According to HSE06, tetragonal Nb1 P1 Si1 (P4/nmm) (+4.5% shear strain between [001] and [110]) has a computed band gap of 0.00 eV.

According to PBEsol, cubic Pt1 Si1 Ti1 (F-43m) (+1% biaxial strain in the (001) plane, other dimensions held) has an energy relative to the unstrained cell of 3.711 meV/atom and a mean in-plane stress, positive in tension of 3.752 GPa.

At the PBEsol level, tetragonal Ag2 Sr1 Zn2 (I4/mmm) shows an energy of formation of -0.19 eV per atom.

At the HSE06 level, ilmenite-type LiNbO3 (R-3) shows a computed smallest direct gap of 5.618 eV and an energy relative to the P4mm structure of -36.39 meV/atom. In experiments on LiNbO3 (R3c), the smallest direct gap is 3.8 eV (single crystal, optical absorption).